Computed values

Compound  Symmetry  System  Theory  Remark  Electron affinity (EA) [eV]  observed
(11-20) HgCdSTe surface  #160  6.5 Å film  DFT (r2SCAN)  -  4.33  -
Bi₂S₃ (bismuth sulfide)  -  substitutional Sb on the S site (3-fold site) in a sheet, 1 in 18  HSE06@PBE  doubtful  4.77  -
Ga₂TeSe  #160  atomically thin sheet, 2 layers  HSE06@PBE  doubtful  3.55  -
(11-20) CuPt-ordered AlInP₂ surface  #160  8.0 Å film  DFT (PBE)  -  4.08  -
(11-20) MnCdTe₂ surface  #156  6.8 Å film  hybrid DFT (HSE06)  not the ground state  3.45  -
Cd5S3SeTe  R3m  (11-20) surface, 4.2 Å film  PBE+D3(BJ)  -  3.51  -
rutile SnO2  P42/mnm  (001) surface, 6.4 Å film  DFT (PBE)  -  6.01  SnO2 (P42/mnm): electron affinity 4.8 eV
(110) AlScN₂ surface  #123  10.7 Å film  DFT-LDA  -  2.71  -
(001) Nb₃N₅ surface  #63  15.5 Å film  DFT (PBE)  -  3.82  -
(11-20) Ga₄P₂AsSb surface  #160  8.1 Å film  PBE+D3  -  3.84  -
(110) NiCs₂O₂ surface  #139  6.2 Å film  PBE+U  -  0.74  -
Li₄NH (lithium nitride hydride)  #88  (001) surface plane, 12.3 Å film  WC  -  1.32  -
(010) Cd₄BeSe₂Te₃ surface  #8  8.7 Å film  rSCAN  -  3.86  -
(11-20) AlGaN₂ surface  #160  6.3 Å film  DFT (PBE)  -  3.80  -
(0001) alpha-gallium oxide surface  -  9.0 Å film  DFT (PBEsol)  -  4.07  Ga2O3 (C2/m): electron affinity 4 eV (approximate)
Hf₃S₄Se₂  #8  atomically thin sheet, 2 layers  PBE+D3(BJ)  -  5.10  -
B₃P₂N  #63  atomically thin sheet, 2 layers  rev-vdW-DF2  -  4.30  -
AgReO₄ (silver perrhenate)  #88  (001) surface plane, 14.5 Å film  DFT (PBE)  -  5.00  -
(110) 3C-silicon carbide surface  -  6.2 Å film, hydrogen-capped  DFT (PBEsol)  -  2.82  -
LiI (lithium iodide)  -  (110) slab, about 11 Å thick, with Br for the outermost I  DFT (PBE)  -  2.03  -
(11-20) ZnHgS₂ surface  #156  7.9 Å film  HSE06@PBE  -  4.07  -
Si₂CO₂  #119  atomically thin sheet, 2 layers  r2SCAN+rVV10  -  4.23  -
TiGaCl6  -  neutral Ti vacancy in a sheet, 32-atom cell  DFT (PBEsol)  -  5.74  -
(001) InSc₂N₃ surface  #71  9.6 Å film  DFT-LDA  -  3.47  -
SnSiO₄  -  (010) slab, about 10 Å thick ({110} on the underlying tetragonal axes)  r2SCAN+D3(BJ)-ATM  -  5.59  -
(11-20) Zn₂SSe surface  #160  5.9 Å film  rev-vdW-DF2  -  4.01  -
SiO₂ (silica)  -  (001) slab, about 9 Å thick, with Te for the outermost O  SCAN  -  4.05  -
InBi  -  (110) film, about 10 Å thick, with As for the outermost Bi  DFT (r2SCAN)  -  4.50  -
Zr3TeS5  -  sheet  DFT (PBEsol)  -  5.19  -
alpha-tin monosulfide  -  atomically thin sheet, 1 layer  DFT-LDA  -  3.51  SnS (Pnma): electron affinity 3.65 eV (single crystal, 300 K, XPS and IPES)
Zn2CdS3  Cmc21  (100) surface, 11.9 Å film  DFT (PBEsol)  -  4.14  -
Ta2O5  Cmmm  (110) surface, 14.9 Å film  DFT (r2SCAN)  -  4.06  Ta2O5 (phase not stated): electron affinity 3.3 eV